With HSE06 ΔSCF on r2SCAN+rVV10 geometries, we obtain for a surface Hf atom (bonded to 7 O, and to Cl of the adsorbate; 3.3 Å below the adsorbate-free surface's top heavy atom) beside intact adsorbed SiMe2Cl2 on OH-terminated amorphous HfO2 (6.7 OH nm⁻²) (adsorbed at a surface density of 0.84 × 10¹⁴ per cm²) (remark: its lab check passed, but had no case like this; one small patch, and a learned potential made the glass; at best metastable, as a reacted form is lower; a bond of the surface opens; less sure for a transition metal in a compound) a ΔBE(Hf 4f7/2) vs. the substrate peak of 0.45 eV.